When a surface Rh atom (bonded to 9 Rh, and to Cl and Ga of the adsorbate; 0.1 Å above the adsorbate-free surface's top heavy atom) beside reacted GaCl3 (split into ClGa (on Rh) and 2 × Cl (on Rh)) on adsorbate-free Rh (111) facet (coverage 1.01 per nm²) is calculated with r²SCAN ΔSCF on r²SCAN+rVV10 geometries (remark: its lab check passed, but had no case like this; other products may be lower), the Rh 3d5/2 BE (vs. E_F, one-point calibration to experiment) is 306.87 eV, the Rh 3d5/2 chemical shift referenced to the substrate's own Rh 3d5/2 line is -0.35 eV, the initial-state component of the Rh 3d5/2 binding energy shift with respect to the substrate line is -0.44 eV and the final-state component of the Rh 3d5/2 CLS (referenced to the substrate line) is 0.09 eV.